With HLE16, we obtain for KGeP (P63mc) a computed band gap of 1.34 eV. With HSE, we obtain for RbCl (R3m) a computed band gap of 6.01 eV. As measured, RbCl (rocksalt, Fm-3m) has a band gap of 8.2 eV (80 K, direct, Γ15(3/2)-Γ1 interband threshold, optical absorption). Calculations on MoB (I41/amd) (+3% uniaxial strain along [001]) with HSE yield a computed band gap of 0.00 eV. Experiment gives unstrained MoB (α, I41/amd) a band gap of 0 eV (metallic, no gap). Calculations on In5Ga3As5Sb3 (R3m) (+2.4% biaxial strain in the (0001) plane, other dimensions held) with GGA-PBEsol yield a computed band gap of 0.00 eV. With LDA (VWN), we obtain for NbSeS (P-3m1) (P-3m1 order with 25% unlike pairs) a computed band gap of 0.00 eV. With sX-LDA, we obtain for CaY2O4 (Fd-3m) a computed band gap of 5.45 eV. Calculations on FeMnPt4Ni4 (P4mm) with HSE12s (remark: not the ground state; doubtful: the cell isn't fully relaxed) yield a computed band gap of 0.00 eV. With vdW-DF3-opt1, we obtain for nevskite (BiSe) (-1.5% uniaxial strain along [1-100]) a computed band gap of 0.00 eV. With r²SCAN, we obtain for LaOs2In2B (P4/mmm) a computed band gap of 0.00 eV. With GGA-PBEsol, we obtain for Pb4SSe2Te (F222) (-1.5% biaxial strain in the (110) plane) (remark: doubtful: it relaxed to a cell whose proportions differ from the given one's by over 8%) a computed band gap of 0.00 eV. Calculations on SrAu2Al2 (P4/nmm) with HSE yield a computed band gap of 0.00 eV. With HSE, we obtain for In3AlGaPAs4 (C2) (-3% biaxial strain in the (100) plane) (remark: doubtful: the cell may not be fully relaxed) a computed band gap of 1.26 eV. With BEEF-vdW, we obtain for TiAlO3 (Pnma) a computed band gap of 0.00 eV. Calculations on U2NiZnSn2 (P-6m2) (+3% biaxial strain in the (0001) plane) with HSE yield a computed band gap of 0.00 eV. With HSE, we obtain for brownmillerite Sr2In2O5 (Ima2) (-1.5% uniaxial strain along [010], other dimensions held) a computed band gap of 2.37 eV. Calculations on CsTmS2 (R-3m) (-1% biaxial strain in the (0001) plane) with LDA (VWN) yield a computed band gap of 0.00 eV.